Computed values

1. CsCoC4O4 (space group I-4): DFT (r2SCAN) second-order elastic constant C11 15.9 GPa, second-order elastic constant C12 8.9 GPa, second-order elastic constant C13 9.0 GPa, second-order elastic constant C33 17.4 GPa, second-order elastic constant C44 5.0 GPa, second-order elastic constant C66 5.3 GPa